Calculated properties

We ran PBEsol on GeSi8C (space group Imm2) and found that its density of states within about 0.4 eV of the Fermi level is 0.084 states/eV per atom. We ran OFR2 on ZnCdSeTe (space group Cm) and found that its computed band gap is 0.15 eV. When In substituting for Ca (site 1 of 3) in Ca5MgS6 (space group C2/m) (20% In) is calculated with LDA (VWN) (remark: doubtful), the net spin moment of the cell is 0.001 μB and the largest spin moment on one atom is 0.000 μB. When CaOCl (space group C2/m) is calculated with HSE06+D3, the lattice constant a is 6.234 Å, the lattice constant b is 4.367 Å, the lattice constant c is 8.781 Å, the density is 2.549 g/cm³, the mean distance to the nearest neighbour is 2.194 Å and the β of the conventional cell is 94.00 °.